Computed values

germanium (100) surface in the 2×1 reconstruction with one hydrogen atom bonded to each dimer atom, surface Ge atom (bonded to H and 2 Ge, and to F of the adsorbate; 0.1 Å above the adsorbate-free surface's top heavy atom; one of 2 alike) beside reacted XeF2 (split into Xe (with no bond to the surface) and 2 × F (on Ge)), coverage 0.78 × 10¹⁴ cm⁻² by r²SCAN+rVV10 (remark: other products may be lower) → length of the Ge–H bond 1.52 Å, bond distance R(Ge–Ge) 2.44 Å, distance from surface Ge to the bonded F atom of the adsorbate 1.80 Å